Computed values

reaction Ru(Me-amd)2(CO)2* → Ru(CH3NC(CH3)NCH2)(Me-amd)(CO)2* + H* on Al-terminated RuAl(100) precovered with 2.5 CH3 per nm², 1.61 nm² cell, Me-amd: N,N'-dimethylacetamidinate by harmonic transition-state theory on optB88-vdW//rev-vdW-DF2 (remark: the same calculation in rev-vdW-DF2 missed its lab check on clean surfaces' barriers; the barrier may be far too high, as the path may not begin at the reactant's lowest pose; any barrier to entering the layer is left out; may be too fast, as any rise to the separated fragments isn't counted) -> common logarithm of the reaction probability per surface collision from the gas phase at 300 °C, layer blocking not included 0.0
bond scission in Al(CH₃)₂Cl* to give Al(CH₃)Cl* and CH₃* on Al-terminated Al₃Ta(110) with a pre-existing Ta adlayer of 17.9 atoms per nm², 1.4 nm² surface supercell by harmonic transition-state theory on optB88-vdW//rev-vdW-DF2 (remark: the same calculation in rev-vdW-DF2 missed its lab check on clean surfaces' barriers; no saddle, as the path falls straight to the products; may be too fast, as any rise to the separated fragments isn't counted; further bonds break past the saddle) -> reactive sticking coefficient at 300 °C (log10) 0.0